Calculated properties

Formula & System & Functional & Remark & Result \\
\hline
stack of SiO2 on the polar faces of 4H-SiC (model 3) & interface 2, the C face, (000-1), of 4H-SiC against SiO2 & TASK & one small model of the interface; the same calculation in HSE06 missed its lab check & valence band offset (VBM of 4H-SiC less that of amorphous SiO2) 2.43 eV; conduction band offset (CBM of amorphous SiO2 less that of 4H-SiC) 3.11 eV \\
stack of Al-doped HfO2/SiO2 on Si(001) & interface 1, the upper (001) face of Si against SiO2 & TASK & one small model of the interface; the same calculation in HSE06 missed its lab check & VBM difference, Si minus amorphous SiO₂ 3.37 eV; conduction band edge offset between Si and amorphous SiO₂ (positive when the Si edge is lower) 4.12 eV \\
a stack of monoclinic ZrO2(001) on amorphous SiO2 & interface 2 & HSE & one small model of the interface; this method missed its lab check & valence band offset (VBM of monoclinic ZrO2 less that of amorphous SiO2) 0.63 eV; conduction band offset (CBM of amorphous SiO2 less that of monoclinic ZrO2) 1.64 eV \\
stack of nitrided GeO2 on Ge(001) & interface ID: 1 & r²SCAN & one small model of the interface; the same calculation in HSE06 missed its lab check & VBM difference, Ge minus amorphous GeO₂ 2.81 eV; conduction band edge offset between Ge and amorphous GeO₂ (positive when the Ge edge is lower) 0.86 eV \\
stack of h-BN on monolayer MoS2 & interface ID: 1 & r2SCAN+rVV10 & the same calculation in HSE06 missed its lab check & valence band offset (VBM of monolayer MoS2 less that of h-BN) 0.11 eV; conduction band offset (CBM of h-BN less that of monolayer MoS2) 2.89 eV \\
stack of SiO2 on diamond(111) & interface ID: 2 & HSE & one small model of the interface; this method missed its lab check & valence band offset (VBM of diamond less that of amorphous SiO2) 3.44 eV; conduction band offset (CBM of amorphous SiO2 less that of diamond) -1.27 eV \\
Si(001)/SiO₂/Hf₀.₅Zr₀.₅O₂ stack on the silicon substrate & interface 1, the upper (001) face of Si against SiO2 & TASK & one small model of the interface; the same calculation in HSE06 missed its lab check & VBM difference, Si minus amorphous SiO₂ 3.74 eV; conduction band edge offset between Si and amorphous SiO₂ (positive when the Si edge is lower) 3.75 eV \\
stack of SiO2 on Si(001) under 1.5% biaxial compression & interface ID: 2 & HISS & one small model of the interface; the same calculation in HSE06 missed its lab check & VBM difference, Si minus amorphous SiO₂ 4.67 eV; conduction band edge offset between Si and amorphous SiO₂ (positive when the Si edge is lower) 2.65 eV \\
stack of Al2O3 on Ga-terminated GaSb(001) & interface 2, the lower cation-terminated (001) face of GaSb against Al2O3 & HSE & one small model of the interface; this method missed its lab check & valence band discontinuity, Ev(GaSb) − Ev(amorphous Al₂O₃) 3.85 eV; conduction band step going from GaSb up to amorphous Al₂O₃ 1.03 eV \\
stack of amorphous SiO2 on monolayer MoS2 & interface ID: 2 & HSE06+D3(BJ) & one small model of the interface; this method missed its lab check & valence band offset (VBM of monolayer MoS2 less that of amorphous SiO2) 2.77 eV; conduction band offset (CBM of amorphous SiO2 less that of monolayer MoS2) 2.58 eV \\
stack of Si3N4 on the polar faces of GaN & interface 1: Si₃N₄/GaN(0001), Ga-face GaN & TASK & one small model of the interface; the same calculation in HSE06 missed its lab check & valence band discontinuity, Ev(GaN) − Ev(amorphous Si₃N₄) -0.61 eV; conduction band step going from GaN up to amorphous Si₃N₄ 2.01 eV \\
a-HfO₂/a-In₂O₃ stack & interface ID: 2 & HISS & one small model of the interface; the same calculation in HSE06 missed its lab check & EV(a-In₂O₃) − EV(a-HfO₂) 0.02 eV; E_CBM(a-HfO₂) − E_CBM(a-In₂O₃) 3.37 eV \\
polar α-In₂Se₃-type monolayer Ga₂S₃ covered with a monolayer of WS₂ & (2×2)/(√3×√3)R30° supercell, polar layer strained to match, polarization pointing toward WS₂ on its tetrahedral side & rev-vdW-DF2 & not checked against measurements & E_VBM(WS₂) − E_VBM(polar layer) -0.216 eV; WS₂ VBM vs. vacuum below the polar layer -7.245 eV; CBM of WS₂ relative to the CBM of the polar layer 0.054 eV; conduction band minimum of WS₂ relative to the vacuum level below the polar layer -5.358 eV \\
a stack of ZrO2/SiO2 on Si(001) & interface 4, the lower (001) face of Si against SiO2 & HISS & one small model of the interface; the same calculation in HSE06 missed its lab check & VBM difference, Si minus amorphous SiO₂ 4.28 eV; conduction band edge offset between Si and amorphous SiO₂ (positive when the Si edge is lower) 2.85 eV \\
vertical stack of monolayer SnS₂ (top) and polar monolayer CuInP₂Se₆ (bottom) & √3×√3 overlayer rotated by 30° on a 1×1 polar layer strained to match it, the polar layer's out-of-plane polarization pointing away from SnS₂, which sits on the face lacking Cu & rev-vdW-DF2 & not checked against measurements & E_VBM(SnS₂) − E_VBM(polar layer) -0.958 eV; SnS₂ VBM vs. vacuum below the polar layer -6.432 eV; CBM of SnS₂ relative to the CBM of the polar layer -0.269 eV; conduction band minimum of SnS₂ relative to the vacuum level below the polar layer -4.883 eV \\
stack of amorphous Al2O3 on monolayer MoS2 & interface ID: 2 & HISS & one small model of the interface; the same calculation in HSE06 missed its lab check & valence band offset (VBM of monolayer MoS2 less that of amorphous Al2O3) 1.66 eV; conduction band offset (CBM of amorphous Al2O3 less that of monolayer MoS2) 2.70 eV \\
stack of orthorhombic Hf0.5Zr0.5O2(100) on amorphous SiO2 & interface ID: 1 & HISS & one small model of the interface; the same calculation in HSE06 missed its lab check & valence band offset (VBM of orthorhombic Hf0.5Zr0.5O2 less that of amorphous SiO2) 0.61 eV; conduction band offset (CBM of amorphous SiO2 less that of orthorhombic Hf0.5Zr0.5O2) 1.49 eV \\
monolayer GaSe on a polar monolayer of α-In2Se3-type Ga2Se3 & 1×1 on 1×1 cells, the polar layer strained to fit, the polar layer's dipole away from GaSe, which lies on its sixfold side & HSE06 on r2SCAN+rVV10 geometries & not checked against measurements & E_VBM(GaSe) − E_VBM(polar layer) 0.352 eV; GaSe VBM vs. vacuum below the polar layer -4.883 eV; CBM of GaSe relative to the CBM of the polar layer 1.320 eV; conduction band minimum of GaSe relative to the vacuum level below the polar layer -2.006 eV \\
a-HfO₂/a-SiO₂ stack & interface ID: 1 & HSE & one small model of the interface; this method missed its lab check & EV(a-HfO₂) − EV(a-SiO₂) 0.84 eV; E_CBM(a-SiO₂) − E_CBM(a-HfO₂) 1.08 eV \\
stack of SiO2 on GaN(1-100) & interface ID: 1 & TASK & one small model of the interface; the same calculation in HSE06 missed its lab check & valence band discontinuity, Ev(GaN) − Ev(amorphous SiO₂) 0.74 eV; conduction band step going from GaN up to amorphous SiO₂ 4.64 eV \\
stack of SiO2 on relaxed Si0.25Ge0.75(001) & interface ID: 1 & HSE & one small model of the interface; the alloy is an ordered stand-in; this method missed its lab check & valence band discontinuity, Ev(Si₀.₂₅Ge₀.₇₅) − Ev(amorphous SiO₂) 4.35 eV; conduction band step going from Si₀.₂₅Ge₀.₇₅ up to amorphous SiO₂ 2.29 eV \\
polar α-In₂Se₃-type monolayer Ga₂Se₃ covered with a monolayer of WSe₂ & commensurate 2×2/√3×√3 heterobilayer, twist angle 30°, strain applied to the polar layer, whose dipole points away from WSe₂ on its 6-fold coordinated face & r2SCAN+rVV10 & not checked against measurements & E_VBM(WSe₂) − E_VBM(polar layer) 1.035 eV; WSe₂ VBM vs. vacuum below the polar layer -4.175 eV; CBM of WSe₂ relative to the CBM of the polar layer 1.260 eV; conduction band minimum of WSe₂ relative to the vacuum level below the polar layer -2.477 eV \\
vertical stack of monolayer PtSe₂ (top) and polar monolayer CuInP₂Se₆ (bottom) & √3×√3/1×1 supercell, twist angle 30°, polar layer strained to match, its polarization pointing toward PtSe₂, which is on its Cu side & r2SCAN+rVV10 & not checked against measurements & E_VBM(PtSe₂) − E_VBM(polar layer) -0.103 eV; PtSe₂ VBM vs. vacuum below the polar layer -6.072 eV; CBM of PtSe₂ relative to the CBM of the polar layer -0.086 eV; conduction band minimum of PtSe₂ relative to the vacuum level below the polar layer -4.512 eV \\
a stack of amorphous HfO2 on amorphous In3GaZn2O8 & interface 1 & r²SCAN & one small model of the interface; the same calculation in HSE06 missed its lab check & EV(a-In₃GaZn₂O₈) − EV(a-HfO₂) 0.51 eV; E_CBM(a-HfO₂) − E_CBM(a-In₃GaZn₂O₈) 2.75 eV \\